Calculated properties

When an O vacancy holding one H (charge 0; with one electron trapped on metals) in amorphous InGaZnO_x (In/Ga/Zn molar ratio 2/3/1) is calculated with r2SCAN meta-GGA (remark: not checked against measurements; a learned potential made the glass; such forms are almost never the stable ones; some sites may ionize in a larger cell), the standard deviation of the whole ESR pattern from In, Ga and H hyperfine splittings (mean over 8 sites) is 239.6 mT, the standard deviation of the whole ESR pattern from In, Ga and H hyperfine splittings (lowest of 8 sites) is 66.3 mT, the standard deviation of the whole ESR pattern from In, Ga and H hyperfine splittings (highest of 8 sites) is 589.2 mT and the scatter (1σ) of the standard deviation of the whole ESR pattern from In, Ga and H hyperfine splittings (over 8 sites) is 180.7 mT. We ran LAK on r2SCAN geometries on an O vacancy (charge +1; the missing O was bonded to 3 Ga; nearest metals Ga at 1.7 Å, Ga at 2.0 Å, Ga at 2.3 Å, Ga at 3.1 Å and Ga at 3.6 Å) in Ga$_{2}$O$_{3}$ in the amorphous state (remark: not checked against measurements; a learned potential made the glass; this form is never the stable one in HSE06) and found that its standard deviation of the whole ESR pattern from In, Ga and H hyperfine splittings is 79.3 mT, its standard deviation of the whole ESR pattern from In, Ga and H hyperfine splittings (without the nucleus that adds most) is 10.4 mT and its participation ratio of the spin (as a share of a cell of about 180 atoms) is 0.035. We ran HSE06 on r2SCAN geometries on interstitial H (charge 0; as H on metal; nearest metals Zn at 1.7 Å, Zn at 1.8 Å, Ga at 2.9 Å, Zn at 3.4 Å and Zn at 3.5 Å) in a-InGaZnO$_{4}$ obtained at a quenching rate of 3 K ps⁻¹ (remark: not checked against measurements; a learned potential made the glass; this form is never the stable one in HSE06) and found that its standard deviation of the whole ESR pattern from In, Ga and H hyperfine splittings is 19.5 mT, its standard deviation of the whole ESR pattern from In, Ga and H hyperfine splittings (without the nucleus that adds most) is 13.7 mT and its participation ratio of the spin (as a share of a cell of about 170 atoms) is 0.035. When an O vacancy holding one H (charge 0; with one electron trapped on metals) in amorphous In-Ga-Zn oxide (In:Ga:Zn = 1:2:1) is calculated with r2SCAN meta-GGA (remark: not checked against measurements; a learned potential made the glass; such forms are almost never the stable ones; some sites may ionize in a larger cell), the standard deviation of the whole ESR pattern from In, Ga and H hyperfine splittings (mean over 13 sites) is 363.2 mT, the standard deviation of the whole ESR pattern from In, Ga and H hyperfine splittings (lowest of 13 sites) is 58.0 mT, the standard deviation of the whole ESR pattern from In, Ga and H hyperfine splittings (highest of 13 sites) is 832.0 mT and the scatter (1σ) of the standard deviation of the whole ESR pattern from In, Ga and H hyperfine splittings (over 13 sites) is 259.8 mT. When an O vacancy (charge +1; the missing O was bonded to 1 In, 1 Ga and 1 Zn; nearest metals Ga at 1.7 Å, Zn at 1.9 Å, In at 2.1 Å, In at 3.2 Å and Ga at 3.3 Å) in amorphous InGaZnO_x (In/Ga/Zn molar ratio 4/2/3) is calculated with HSE06 on r2SCAN geometries (remark: not checked against measurements; a learned potential made the glass; this form is never the stable one in HSE06), the standard deviation of the whole ESR pattern from In, Ga and H hyperfine splittings is 90.3 mT, the standard deviation of the whole ESR pattern from In, Ga and H hyperfine splittings (without the nucleus that adds most) is 10.7 mT and the participation ratio of the spin (as a share of a cell of about 170 atoms) is 0.035. We ran HSE06 on r2SCAN geometries on an O vacancy (charge +1; the missing O was bonded to 3 Zn; nearest metals Zn at 1.7 Å, Zn at 1.8 Å, Zn at 2.1 Å, Zn at 2.9 Å and Zn at 3.2 Å) in amorphous In-Zn mixed oxide with a molar In-to-Zn ratio of 1:2 (remark: not checked against measurements; a learned potential made the glass; it may ionize in a larger cell; this form is never the stable one in HSE06) and found that its standard deviation of the whole ESR pattern from In, Ga and H hyperfine splittings is 14.1 mT, its standard deviation of the whole ESR pattern from In, Ga and H hyperfine splittings (without the nucleus that adds most) is 10.5 mT and its participation ratio of the spin (as a share of a cell of about 160 atoms) is 0.052. When an O vacancy (charge +1; the missing O was bonded to 2 Ga and 2 Zn; nearest metals Ga at 1.8 Å, Ga at 1.8 Å, Zn at 2.3 Å, Zn at 2.4 Å and Zn at 3.5 Å) in amorphous Ga-Zn mixed oxide with a molar Ga-to-Zn ratio of 1:1 is calculated with r2SCAN meta-GGA (remark: not checked against measurements; a learned potential made the glass; this form is never the stable one in HSE06), the standard deviation of the whole ESR pattern from In, Ga and H hyperfine splittings is 77.8 mT, the standard deviation of the whole ESR pattern from In, Ga and H hyperfine splittings (without the nucleus that adds most) is 9.1 mT and the participation ratio of the spin (as a share of a cell of about 160 atoms) is 0.042. When an O vacancy (charge +1; the missing O was bonded to 1 In, 1 Ga and 1 Zn; nearest metals Ga at 1.7 Å, Zn at 1.9 Å, In at 2.1 Å, Zn at 3.3 Å and In at 3.4 Å) in amorphous InGaZnO_x (In/Ga/Zn molar ratio 2/1/2) is calculated with r2SCAN meta-GGA (remark: not checked against measurements; a learned potential made the glass; this form is never the stable one in HSE06), the standard deviation of the whole ESR pattern from In, Ga and H hyperfine splittings is 60.7 mT, the standard deviation of the whole ESR pattern from In, Ga and H hyperfine splittings (without the nucleus that adds most) is 28.9 mT and the participation ratio of the spin (as a share of a cell of about 160 atoms) is 0.083. When an O vacancy holding one H (charge 0; as H on metal; the missing O was bonded to 3 In and 1 Ga; nearest metals In at 1.8 Å, In at 2.4 Å, Ga at 2.5 Å, In at 3.5 Å and In at 3.6 Å) in amorphous InGaZnO_x (In/Ga/Zn molar ratio 2/1/1) is calculated with r2SCAN meta-GGA (remark: not checked against measurements; a learned potential made the glass; this form is never the stable one in HSE06), the standard deviation of the whole ESR pattern from In, Ga and H hyperfine splittings is 42.9 mT, the standard deviation of the whole ESR pattern from In, Ga and H hyperfine splittings (without the nucleus that adds most) is 17.9 mT and the participation ratio of the spin (as a share of a cell of about 170 atoms) is 0.041. We ran r2SCAN meta-GGA on an O vacancy (charge +1; the missing O was bonded to 3 Ga; nearest metals Ga at 1.7 Å, Ga at 2.4 Å, Zn at 3.3 Å, Zn at 3.4 Å and Ga at 3.5 Å) in amorphous Ga-Zn mixed oxide with a molar Ga-to-Zn ratio of 2:1 (remark: not checked against measurements; a learned potential made the glass; this form is never the stable one in HSE06) and found that its standard deviation of the whole ESR pattern from In, Ga and H hyperfine splittings is 128.3 mT, its standard deviation of the whole ESR pattern from In, Ga and H hyperfine splittings (without the nucleus that adds most) is 4.3 mT and its participation ratio of the spin (as a share of a cell of about 170 atoms) is 0.025. We ran HSE06 on r2SCAN geometries on interstitial H (charge 0; as H on metal; nearest metals Ga at 2.1 Å, Ga at 2.2 Å, Ga at 2.9 Å, Ga at 2.9 Å and In at 3.1 Å) in amorphous In-Ga mixed oxide with a molar In-to-Ga ratio of 1:5 (remark: not checked against measurements; a learned potential made the glass; the structure isn't a minimum in HSE06; this form is never the stable one in HSE06) and found that its standard deviation of the whole ESR pattern from In, Ga and H hyperfine splittings is 21.0 mT, its standard deviation of the whole ESR pattern from In, Ga and H hyperfine splittings (without the nucleus that adds most) is 6.9 mT and its participation ratio of the spin (as a share of a cell of about 180 atoms) is 0.019. We ran HSE06 on r2SCAN geometries on an O vacancy (charge +1; the missing O was bonded to 1 In and 2 Zn; nearest metals In at 1.7 Å, Zn at 2.1 Å, Zn at 2.7 Å, In at 3.6 Å and In at 3.6 Å) in amorphous In-Zn mixed oxide with a molar In-to-Zn ratio of 5:1 (remark: not checked against measurements; a learned potential made the glass; this form is never the stable one in HSE06) and found that its standard deviation of the whole ESR pattern from In, Ga and H hyperfine splittings is 373.7 mT, its standard deviation of the whole ESR pattern from In, Ga and H hyperfine splittings (without the nucleus that adds most) is 12.6 mT and its participation ratio of the spin (as a share of a cell of about 170 atoms) is 0.031. We ran r2SCAN meta-GGA on interstitial H (charge 0; as H on metal; nearest metals Zn at 2.0 Å, In at 2.2 Å, Zn at 2.6 Å, In at 2.8 Å and In at 3.1 Å) in amorphous InGaZnO_x (In/Ga/Zn molar ratio 4/1/1) (remark: not checked against measurements; a learned potential made the glass; the structure isn't a minimum in HSE06; this form is never the stable one in HSE06) and found that its standard deviation of the whole ESR pattern from In, Ga and H hyperfine splittings is 37.6 mT, its standard deviation of the whole ESR pattern from In, Ga and H hyperfine splittings (without the nucleus that adds most) is 20.5 mT and its participation ratio of the spin (as a share of a cell of about 170 atoms) is 0.029. We ran HSE06 on r2SCAN geometries on interstitial H (charge 0; as H on metal; nearest metals Zn at 1.7 Å, Zn at 2.1 Å, Zn at 2.8 Å, Zn at 3.0 Å and Zn at 3.1 Å) in amorphous In-Zn mixed oxide with a molar In-to-Zn ratio of 1:3 (remark: not checked against measurements; a learned potential made the glass; the structure isn't a minimum in HSE06; this form is never the stable one in HSE06) and found that its standard deviation of the whole ESR pattern from In, Ga and H hyperfine splittings is 17.8 mT, its standard deviation of the whole ESR pattern from In, Ga and H hyperfine splittings (without the nucleus that adds most) is 4.0 mT and its participation ratio of the spin (as a share of a cell of about 150 atoms) is 0.038. We ran r2SCAN meta-GGA on interstitial H (charge 0; as H on metal; nearest metals Zn at 1.7 Å, In at 2.2 Å, Zn at 2.3 Å, In at 2.6 Å and Zn at 2.9 Å) in amorphous In-Zn oxide (In:Zn = 1:1) (remark: not checked against measurements; a learned potential made the glass; the structure isn't a minimum in HSE06; this form is never the stable one in HSE06) and found that its standard deviation of the whole ESR pattern from In, Ga and H hyperfine splittings is 22.5 mT, its standard deviation of the whole ESR pattern from In, Ga and H hyperfine splittings (without the nucleus that adds most) is 15.6 mT and its participation ratio of the spin (as a share of a cell of about 160 atoms) is 0.054. When an O vacancy (charge +1; the missing O was bonded to 1 Ga and 2 Zn; nearest metals Zn at 1.4 Å, Ga at 1.8 Å, Zn at 3.0 Å, Zn at 3.3 Å and Ga at 3.4 Å) in amorphous Ga-Zn mixed oxide with a molar Ga-to-Zn ratio of 1:2 is calculated with r2SCAN meta-GGA (remark: not checked against measurements; a learned potential made the glass; this form is never the stable one in HSE06), the standard deviation of the whole ESR pattern from In, Ga and H hyperfine splittings is 75.4 mT, the standard deviation of the whole ESR pattern from In, Ga and H hyperfine splittings (without the nucleus that adds most) is 1.1 mT and the participation ratio of the spin (as a share of a cell of about 160 atoms) is 0.041. We ran LAK on r2SCAN geometries on an O vacancy (charge +1; the missing O was bonded to 3 Ga; nearest metals Ga at 1.9 Å, Ga at 2.2 Å, Ga at 2.2 Å, Ga at 3.3 Å and In at 3.3 Å) in amorphous In-Ga mixed oxide with a molar In-to-Ga ratio of 1:1 (remark: not checked against measurements; a learned potential made the glass; it may ionize in a larger cell; this form is never the stable one in HSE06) and found that its standard deviation of the whole ESR pattern from In, Ga and H hyperfine splittings is 81.9 mT, its standard deviation of the whole ESR pattern from In, Ga and H hyperfine splittings (without the nucleus that adds most) is 26.3 mT and its participation ratio of the spin (as a share of a cell of about 180 atoms) is 0.045. We ran LAK on r2SCAN geometries on an O vacancy holding one H (charge 0; with one electron trapped on metals) in amorphous In-Zn mixed oxide with a molar In-to-Zn ratio of 2:1 (remark: not checked against measurements; a learned potential made the glass; such forms are almost never the stable ones; most sites may ionize in a larger cell; some sites aren't minima in HSE06) and found that its standard deviation of the whole ESR pattern from In, Ga and H hyperfine splittings (mean over 4 sites) is 340.1 mT, its standard deviation of the whole ESR pattern from In, Ga and H hyperfine splittings (lowest of 4 sites) is 249.0 mT, its standard deviation of the whole ESR pattern from In, Ga and H hyperfine splittings (highest of 4 sites) is 474.9 mT and its scatter (1σ) of the standard deviation of the whole ESR pattern from In, Ga and H hyperfine splittings (over 4 sites) is 104.0 mT. We ran HSE06 on r2SCAN geometries on an O vacancy (charge +1; the missing O was bonded to 2 In and 2 Zn; nearest metals Zn at 1.8 Å, In at 2.2 Å, In at 2.5 Å, Zn at 2.6 Å and Ga at 3.3 Å) in amorphous InGaZnO_x (In/Ga/Zn molar ratio 1/1/2) (remark: not checked against measurements; a learned potential made the glass; this form is never the stable one in HSE06) and found that its standard deviation of the whole ESR pattern from In, Ga and H hyperfine splittings is 151.0 mT, its standard deviation of the whole ESR pattern from In, Ga and H hyperfine splittings (without the nucleus that adds most) is 46.0 mT and its participation ratio of the spin (as a share of a cell of about 160 atoms) is 0.069. We ran HSE06 on r2SCAN geometries on an O vacancy holding one H (charge 0; as H on metal; the missing O was bonded to 3 In; nearest metals In at 2.1 Å, In at 2.5 Å, In at 2.5 Å, In at 3.3 Å and In at 3.6 Å) in In$_{2}$O$_{3}$ in the amorphous state (remark: not checked against measurements; a learned potential made the glass; it may ionize in a larger cell; this form is never the stable one in HSE06) and found that its standard deviation of the whole ESR pattern from In, Ga and H hyperfine splittings is 543.4 mT, its standard deviation of the whole ESR pattern from In, Ga and H hyperfine splittings (without the nucleus that adds most) is 47.0 mT and its participation ratio of the spin (as a share of a cell of about 180 atoms) is 0.028. We ran LAK on r2SCAN geometries on an O vacancy (charge +1; the missing O was bonded to 3 In and 1 Zn; nearest metals In at 2.2 Å, In at 2.2 Å, Zn at 2.7 Å, In at 2.8 Å and Zn at 3.7 Å) in amorphous InGaZnO_x (In/Ga/Zn molar ratio 10/1/1) (remark: not checked against measurements; a learned potential made the glass; this form is never the stable one in HSE06) and found that its standard deviation of the whole ESR pattern from In, Ga and H hyperfine splittings is 484.1 mT, its standard deviation of the whole ESR pattern from In, Ga and H hyperfine splittings (without the nucleus that adds most) is 25.5 mT and its participation ratio of the spin (as a share of a cell of about 180 atoms) is 0.034. When an O vacancy holding one H (charge 0; as H on metal; the missing O was bonded to 2 Ga and 1 Zn; nearest metals Ga at 1.8 Å, Ga at 1.9 Å, Zn at 2.6 Å, Ga at 3.5 Å and Zn at 3.6 Å) in amorphous InGaZnO_x (In/Ga/Zn molar ratio 1/3/2) is calculated with LAK on r2SCAN geometries (remark: not checked against measurements; a learned potential made the glass; this form is never the stable one in HSE06), the standard deviation of the whole ESR pattern from In, Ga and H hyperfine splittings is 47.9 mT, the standard deviation of the whole ESR pattern from In, Ga and H hyperfine splittings (without the nucleus that adds most) is 32.6 mT and the participation ratio of the spin (as a share of a cell of about 170 atoms) is 0.050. We ran HSE06 on r2SCAN geometries on an O vacancy holding one H (charge 0; as H on metal; the missing O was bonded to 2 In and 2 Zn; nearest metals In at 2.0 Å, Zn at 2.0 Å, In at 2.2 Å, Zn at 2.7 Å and Ga at 3.6 Å) in amorphous InGaZnO_x (In/Ga/Zn molar ratio 5/1/6) (remark: not checked against measurements; a learned potential made the glass; this form is never the stable one in HSE06) and found that its standard deviation of the whole ESR pattern from In, Ga and H hyperfine splittings is 497.3 mT, its standard deviation of the whole ESR pattern from In, Ga and H hyperfine splittings (without the nucleus that adds most) is 12.8 mT and its participation ratio of the spin (as a share of a cell of about 160 atoms) is 0.026. We ran r2SCAN meta-GGA on interstitial H (charge 0; as H on metal; nearest metals Zn at 1.8 Å, Zn at 2.3 Å, Ga at 2.5 Å, Ga at 2.9 Å and Ga at 3.1 Å) in amorphous Ga-Zn mixed oxide with a molar Ga-to-Zn ratio of 5:1 (remark: not checked against measurements; a learned potential made the glass; this form is never the stable one in HSE06) and found that its standard deviation of the whole ESR pattern from In, Ga and H hyperfine splittings is 21.0 mT, its standard deviation of the whole ESR pattern from In, Ga and H hyperfine splittings (without the nucleus that adds most) is 2.2 mT and its participation ratio of the spin (as a share of a cell of about 170 atoms) is 0.024.